Calculated properties

PET-OMAD-S (machine-learned potential) run on SnCdPAs(11-20) surface (R3m, No. 160), 4.2 Å film finished: surface energy per unit area = 0.40 J/m²
DFT (PBEsol) run on SnNiTi2(100) surface (Ama2, No. 40), 9.1 Å film (remark: doubtful: it includes the strain energy of another functional's geometry) finished: surface energy per unit area = 1.48 J/m²
DFT (PBEsol) run on TiNbN2 (I41/amd), (001) surface, 8.6 Å film finished: surface energy per unit area = 1.47 J/m²
DFT (PBEsol) run on Al6C3SeS2(10-10) surface (P31m, No. 157), 10.4 Å film finished: surface energy per unit area = 1.15 J/m²
DFT (PBE) run on Ni2GeSi (Pmc21), (010) surface, 11.3 Å film (remark: doubtful: it includes the strain energy of another functional's geometry) finished: surface energy per unit area = 2.07 J/m²
SevenNet-0 (machine-learned potential) run on Ge5SSe2Te2(11-20) surface (R3m, No. 160), 8.0 Å film finished: surface energy per unit area = 0.14 J/m²
DFT (PBEsol) run on SnZnCu(110) surface (Fmmm, No. 69), 9.1 Å film (remark: doubtful: it includes the strain energy of another functional's geometry) finished: surface energy per unit area = 1.04 J/m²
PW91 run on beta-gallium oxide(100) surface, 12.1 Å film (remark: doubtful: it includes the strain energy of another functional's geometry) finished: surface energy per unit area = 0.48 J/m²
revPBE run on NbTi2N3(001) surface (I4/mmm, No. 139), 19.4 Å film (remark: doubtful: it includes the strain energy of another functional's geometry) finished: surface energy per unit area = 1.09 J/m²
DFT (PBE) run on ZB gallium arsenide(110) surface, 16.3 Å film finished: surface energy per unit area = 0.57 J/m² [experiment: surface energy = 0.86 J/m² (zinc-blende, (110) face)]
MACE-MPA-0 (machine-learned potential) run on CoNi3Si4 (P21/m), (100) surface, 7.7 Å film finished: surface energy per unit area = 1.82 J/m²
PET-OMAD-S (machine-learned potential) run on beta-diniobium nitride(10-10) surface (P-31m, No. 162), 9.1 Å film finished: surface energy per unit area = 2.60 J/m²
MACE-MPA-0 (machine-learned potential) run on NbTiO4(100) surface (Cmmm, No. 65), 13.2 Å film finished: surface energy per unit area = 0.52 J/m²
PET-OMat-S (machine-learned potential) run on PdNiSi2 (P21), (100) surface, 9.0 Å film finished: surface energy per unit area = 0.81 J/m²
DFT (PBEsol) run on GaInS3(001) surface (C2/m, No. 12), 7.0 Å film (remark: doubtful: a label or description may not fit the structure that was computed) finished: surface energy per unit area = 0.49 J/m²
DFT (PBEsol) run on Sn2PbSe3(11-20) surface (P-3m1, No. 164), 6.4 Å film finished: surface energy per unit area = 0.55 J/m²
r2SCAN+rVV10 run on Pd2LaSb2(100) surface (P4/nmm, No. 129), 4.7 Å film (remark: doubtful: it includes the strain energy of another functional's geometry) finished: surface energy per unit area = 0.88 J/m²
DFT (PBE) run on AgIrRu2(110) surface (Pmmm, No. 47), 4.5 Å film finished: surface energy per unit area = 1.70 J/m²
TPSS run on MgCd2S3(11-20) surface (P3m1, No. 156), 8.2 Å film (remark: doubtful: it includes the strain energy of another functional's geometry) finished: surface energy per unit area = 0.40 J/m²
PET-MAD-S 1.6+D3(BJ) (machine-learned potential) run on ordered In0.5Al0.5N(11-20) surface (P3m1, No. 156), 5.0 Å film finished: surface energy per unit area = 1.91 J/m²
DFT (r2SCAN) run on Cu3Au-type Rh3Hf(111) surface, 4.5 Å film finished: surface energy per unit area = 2.29 J/m²
DFT (PBEsol) run on rock-salt sodium bromide(001) surface (Fm-3m, No. 225), 5.9 Å film finished: surface energy per unit area = 0.14 J/m² [experiment: surface energy = 0.178 J/m² ((001) face, extrapolated to 0 K, cleavage or contact angle)]
DFT (PBEsol) run on MgTe3(100) surface (P-421m, No. 113), 11.7 Å film (remark: doubtful: the cells may differ in a second way, such as a distortion that only some of them made, so their differences needn't come from the stated change) finished: surface energy per unit area = -0.01 J/m²
PW91 run on CrB-type molybdenum monoboride(001) surface, 9.2 Å film (remark: doubtful: it includes the strain energy of another functional's geometry) finished: surface energy per unit area = 3.49 J/m²